gaseous IrI(CO)3⁻ (doublet, anion of: tricarbonyliodoiridium) was studied in ωB97X-D3(BJ), where its vibrational zero-point energy equals 0.674 eV, its lowest vibrational frequency in the harmonic approximation equals 27 cm^-1 and its highest harmonic vibrational frequency equals 2092 cm^-1. Within r2SCAN+rVV10, perovskite-phase CaTiO3 with La occupying 3 of the Ca sites and Al occupying 3 of the Ti sites in 8 formula units (one quasi-random cell, stress-free, space group P1) (remark: not checked against measurements) is found to have an effective number of nearest neighbors around La of 9.7, a max. La displacement from ideal site of 0.16 angstrom, an avg. bond distance for Ti of 1.942 angstrom, a smallest nearest-neighbor distance around Ti of 1.866 angstrom, an effective number of nearest neighbors around Ti of 5.9 and a max. Ti displacement from ideal site of 0.10 angstrom. HfO2 + 12.5 at.% Sc + 12.5 at.% Nb (cation basis), orthorhombic Pbca, antipolar (stress-free, one quasi-random Hf24Sc4Nb4O64 cell) was studied in r2SCAN+rVV10, where its effective coordination number around O equals 3.4 and its mean bond length of oxygen atoms equals 2.118 angstrom. the gas-phase reaction TeH(OEt) → TeH(OH) + C2H4 was studied in ωB97M-V//PBE0-D3(BJ) (remark: not checked against measurements), where its enthalpy of activation, ΔH‡, at T = 298 K for one step equals 252.8 kJ mol⁻¹, its Gibbs activation energy of the one-step reaction at 298 K and 1 bar equals 252 kJ mol⁻¹, its Gibbs activation energy of the one-step reaction at 500 K and 1 bar equals 250 kJ mol⁻¹ and its Gibbs activation energy of the one-step reaction at 700 K and 1 bar equals 249 kJ mol⁻¹.